DFT results

With r2SCAN, we obtain for the 4H polytype of SiC (P6₃mc) with oxygen substituted for 2.78% of its silicon atoms (1.3×10²¹ dopants per cm³) (periodic array of neutral dopants, site beside 4 C (hexagonal), at the undoped r2SCAN lattice, lowest competing form, moved to the site beside 4 C (quasi-cubic), site symmetry m) (remark: not checked against measurements) an energy relative to the preferred form with site symmetry m of 0.00 eV, an average distance from O to its nearest neighbors of 1.999 Å, a shortest O nearest-neighbor distance of 1.546 Å, a largest first-shell O–neighbor separation of 2.450 Å, an O displacement from the substitutional site of 0.46 Å and a magnetic moment per dopant atom of 2 μ_B.

With r2SCAN, we obtain for SiC (polytype 4H, P63mc) with 7.6×10²⁰ cm⁻³ of S impurities at 1.56% occupancy of the C sublattice (periodic array of neutral dopants, site beside 4 Si (hexagonal), at the undoped r2SCAN lattice, second-lowest competing form, moved to the site beside 4 Si (quasi-cubic), site symmetry 3m) (remark: not checked against measurements) an energy relative to the preferred form with site symmetry m of 0.23 eV, an average distance from S to its nearest neighbors of 2.204 Å, a shortest S nearest-neighbor distance of 2.190 Å, a largest first-shell S–neighbor separation of 2.209 Å and a S displacement from the substitutional site of 0.00 Å.